First-principles data

pseudomorphic Fe/Mo(100) / RPBE (remark: the same calculation in r2SCAN+rVV10 missed its lab check on wetting) / energy per atom to add monolayer 1 from the unstrained bulk metal (negative if it wets) -0.16 eV / energy per atom to add monolayer 2 from the unstrained bulk metal -0.03 eV / energy per atom to add monolayer 3 from the unstrained bulk metal 0.06 eV / change in surface energy from the first monolayer, against the bulk metal -0.26 J/m² / binding energy per atom of the first monolayer against free atoms (positive if bound) 4.43 eV / energy per atom to bury the first monolayer under the substrate's top layer 0.50 eV
gas-phase electron-impact dissociative ionization e + MoCl(CO)₅ → Mo(CO)₅⁺ + Cl + 2e / r2SCAN-D4//ωB97X-D3(BJ) (remark: not checked against measurements) / thermochemical threshold energy at 0 K 11.06 eV
clean Ru(0001), reaction HfCp(NMe2)3 → Hf(C5H5)(NMe2)2* + NMe2* (HfCp(NMe2)3 = (cyclopentadienyl)tris(dimethylamido)hafnium) at a full inhibitor layer of HCOOH (bound by HCOOH → CHO2* + ½ H2; 7.6 per nm²), less one molecule per cell,, cell footprint 1.57 nm² / r2SCAN+rVV10 (remark: an unconfirmed saddle; the inhibitors move aside, over an unknown barrier) / reacting Hf-N distance at the transition state 2.88 Å / reacting N-Ru distance at the transition state 3.12 Å
hydrolytic Si–N scission by the acid H₃O⁺(aq) in a Si(NH₂)₂(OH)-N(SiH₃)₂ cluster representing silicon nitride, microsolvated by 3 extra waters, 1 mol/L etchant, associative route / ωB97M-V/C-PCM//B3LYP-D4 (remark: this method missed its lab check) / Gibbs energy of the third intermediate relative to the separated reactants (adduct, 25 °C) -34.9 kJ/mol / Gibbs energy of the fourth transition state relative to the separated reactants (3 H transfers, 25 °C) 19.2 kJ/mol / Gibbs energy of the fourth intermediate relative to the separated reactants (adduct, 25 °C) -49.3 kJ/mol / Gibbs energy of the fifth transition state relative to the separated reactants (Si-N breaks, 25 °C) -38.3 kJ/mol / Gibbs energy of the product complex relative to the separated reactants (25 °C) -98.4 kJ/mol
gas-phase reaction PtCpMe3 → PtMe3 + Cp / a collision-limit estimate on PBE0-D3(BJ) (remark: not checked against measurements) / log10 of an upper bound on the high-pressure rate constant in s⁻¹ (200 °C) -11.8 / log10 of an upper bound on the high-pressure rate constant in s⁻¹ (300 °C) -6.1 / log10 of an upper bound on the high-pressure rate constant in s⁻¹ (400 °C) -2.1
gaseous MoO2Cl2(SMe2), name: dichloro(dimethyl sulfide)dioxomolybdenum / ωB97X-D3(BJ) / largest Cl-Mo-O angle 123 degrees / smallest Cl-Mo-S angle 77 degrees / largest Cl-Mo-S angle 167 degrees / O-Mo-O angle 109 degrees / smallest O-Mo-S angle 83 degrees / largest O-Mo-S angle 85 degrees
the gas-phase reaction Mo(iPr)Cl5 → MoCl5 + iPr / a collision-limit estimate on r2SCAN-D4//PBE0-D3(BJ) (remark: not checked against measurements; at the collision or kT/h limit) / log10 of an upper bound on the high-pressure rate constant in s⁻¹ (200 °C) 13.0 / log10 of an upper bound on the high-pressure rate constant in s⁻¹ (300 °C) 13.1
atom of aluminum replacing scandium at the coincidence interface joining the (111) face of Al₃Sc to the (0001) face of titanium, 0.87 nm² per antisite atom, 1:4 coincidence of surface unit cells, 0° in-plane rotation, strain in Ti of -1.6% and -1.6% / DFT-PBEsol (remark: the same calculation in r2SCAN missed its lab check; an idealized interface, with no sites tried inside the Ti; the conductor would break within itself first) / Rice-Wang change in the work of separation per antisite atom (negative if embrittling) (antisite atom on the Ti fracture surface) 1.43 eV
Si₂₈B₂₄N₅₄C₈H₁₀ model of amorphous SiBCN with 8 at.% hydrogen, reaction B-N + H2 → B-H + H-N of one molecule with one B-N bond, one typical site, d(B–N) = 1.49 Å, attacked B bound to 2 N + 1 C, leaving N to 1 B + 2 Si, ∠(attacked–leaving–neighbor) = 104°, 129° / r2SCAN on r2SCAN+rVV10 geometries (remark: barely checked against measurements; the glass is a bond-switching model; other bonds change too; this glass's gap and easiest reactions may be those of defects; probably about 0.2 eV too low, to judge by coupled cluster on molecules) / transition-state energy (relative to the free gas and the empty glass) 1.86 eV / activation barrier (from the molecule's lowest state beside the bond) 1.91 eV
gaseous Ru(CO)4, name: tetracarbonylruthenium / ωB97M-V without VV10//ωB97X-D3(BJ) (remark: not checked against measurements) / mean static electronic polarizability 15.3 Å³
zincblende GaP (F4̄3m), Cu interstitial, net charge +1 per defect, number density 1 x 10^20/cm^3, scattering by free charge carriers excluded / HSE06 (partly with r2SCAN force constants) + T-matrix and Boltzmann transport (remark: the same calculation in r2SCAN missed its lab check on dopants that give free carriers; the defect's scattering is probably a little low; may not be converged in the phonon mesh) / lattice thermal conductivity at 300 K (with only the defect's force-constant change, as if it had no mass) 71.9 W/(m K)
AlN(0001) with OH on three of every four top Al atoms and H₂O on the fourth, with adsorbed NH₃, 1.00 intact molecules per nm² / rev-vdW-DF2//r2SCAN+rVV10 (remark: not checked against measurements; the slab has an unscreened polarization field; the surface is metastable, as it has a lower form; at best metastable, as a reacted form is lower in r2SCAN+rVV10) / adsorption energy (negative if bound) -0.48 eV
a-In–Ga–Zn–O with cation ratio In:Ga:Zn = 4:1:1, O atom (bonded to 3 In at 2.14 to 2.19 Å), pristine structure from quench run 4 / r2SCAN with semicore states (remark: such values missed their lab check; a learned potential made the glass) / quadrupole coupling C_Q of ¹⁷O -1.73 MHz
baddeleyite-type HfO₂, Sn dopant on a Hf site next to a N interstitial, -3 charge state, on the oxygen site with 3 hafnium neighbors between 2.04 and 2.14 Å / DFT (r2SCAN) (remark: such values missed their lab check, which had only other elements) / initial-state Hf 4f binding-energy shift from the perfect crystal (one atom 1.9 Å from the defect's centre) -0.67 eV / initial-state Hf 4f binding-energy shift from the perfect crystal (one atom 2.0 Å from the defect's centre) -0.95 eV / initial-state Hf 4f binding-energy shift from the perfect crystal (one atom 3.2 Å from the defect's centre) -0.53 eV / initial-state Hf 4f binding-energy shift from the perfect crystal (one atom 3.8 Å from the defect's centre) -0.55 eV
reaction chain-C6* → CCCCC* + C* on Al/Ni-terminated NiAl(110), chain-C6: a chain of bare carbon atoms / harmonic transition-state theory on optB88-vdW//rev-vdW-DF2 (remark: the same calculation in rev-vdW-DF2 missed its lab check on barriers) / log10 of the forward rate constant in s⁻¹ (200 °C) -3.0 / log10 of the forward rate constant in s⁻¹ (300 °C) -0.4 / log10 of the forward rate constant in s⁻¹ (400 °C) 1.4 / log10 of the backward rate constant in s⁻¹ (300 °C, per site at unit coverages) 1.0
bare Mo(110), C atom (bonded to 2 H and C, and to 3 Mo of the surface) of intact adsorbed C2H4, coverage 0.89 per nm² / r2SCAN ΔSCF on r2SCAN+rVV10 geometries (remark: at best metastable, as a reacted form is lower) / core-level C 1s binding energy (from the Fermi level, calibrated to one measured line) 284.31 eV
amorphous InGaZnO4 of low density (5.24 g/cm³), O atom (bonded to 1 In, 1 Ga and 1 Zn; 3.73 Å from the defect) at an O vacancy (charge +2; the missing O was bonded to 2 Ga and 1 Zn; nearest metals Ga at 2.2 Å, Zn at 2.3 Å, Ga at 2.6 Å, Zn at 3.0 Å and Ga at 3.3 Å) / DFT (r2SCAN) (remark: such values missed their lab check; a learned potential made the glass; the structure isn't a minimum in HSE06; includes a lasting rearrangement of the glass) / quadrupole coupling C_Q of ¹⁷O 5.43 MHz / field-gradient asymmetry η 0.47
tetragonal AlTiN₂ (I4₁/amd), bound H–vacancy pair, with the vacancy on the Al site, / r2SCAN+rVV10 on rescaled r2SCAN geometries (remark: not checked against measurements; the lone vacancy reconstructs, with one Ti atom moved from its own site to a site of Al) / log10 of the vacancies per host atom needed to trap half of the H (100 °C) -29.4 / log10 of the vacancies per host atom needed to trap half of the H (400 °C) -16.4 / log10 of the vacancies per host atom needed to trap half of the H (800 °C) -10.4
adsorbed SiHOC(CH₃)(CHC(CH₃)(O)) on CoSi(100) with Co/Si termination / optB88-vdW//rev-vdW-DF2 (remark: the same calculation in rev-vdW-DF2 missed its lab check) / formation energy (against CH4(g), H2O(g), SiH4(g) and H2(g)) 2.75 eV
methylated amorphous SiO2 (a model of SiOCH), with 2.8 Si-CH3 and 1.4 OH per nm², reaction O-H* + Ru(EtCp)2 → O-Ru(EtCp)* + EtCpH (Ru(EtCp)2 = bis(ethylcyclopentadienyl)ruthenium) at a full inhibitor layer of (dimethylamino)dimethyl(octyl)silane (bound by SiMe2(nOct)(NMe2) + H* → SiC10H23* + C2H7N; 0.7 per nm²), 1.45 nm² cell / ωB97M-V//r2SCAN+rVV10 (remark: not checked against measurements; one patch of a glass that a learned potential made; the slab may have a lower form) / transition-state energy (relative to the separated reactants) 1.89 eV / activation barrier (from the adsorbed state) 2.70 eV / shift of the transition-state energy by the inhibitor (inhibited less uninhibited surface, each at its best site) 0.45 eV / reaction energy (from the separated reactants to the adsorbed products) 1.01 eV / reaction energy (from the separated reactants to the separated products) 2.59 eV
clean InP(110), Cl atom (in Cl3Hf; bonded to Hf; Cl-Hf 2.28 Å) of the adsorbed product of the step HfCl4 → HfCl3* + Cl*, adsorbed at a surface density of 0.68 × 10¹⁴ per cm² / r2SCAN ΔSCF on r2SCAN+rVV10 geometries (remark: its lab check passed, but had no case like this; the product may have lower forms) / core-level Cl 2p3/2 binding energy (from the vacuum level of the adsorbate-free surface, calibrated to one measured line) 204.71 eV
gaseous RuCl(CO), name: carbonylchlororuthenium / CCSD(T)//ωB97X-D3(BJ) (remark: not checked against measurements) / anion vertical detachment energy 2.71 eV
missing O atom with N added, near the boundary of amorphous Al₂O₃ on amorphous InGaZnO₄, in the amorphous InGaZnO₄, 2.4 Å away from interface 1 / hybrid DFT (HSE06) (remark: one site in one model; includes a wider rearrangement of the stack; not checked against measurements) / binding energy (positive if bound) relative to a free N atom (charge +1 before and after) 3.84 eV
surface-bound AlH₂(acac) on Cu(111), acac: acetylacetonate / optB88-vdW//rev-vdW-DF2 (remark: the same calculation in rev-vdW-DF2 missed its lab check; some starts fell apart, so it may be short-lived) / adsorption energy (negative if bound) -1.37 eV / formation energy (against Al(s), CH4(g), H2O(g) and H2(g)) 2.52 eV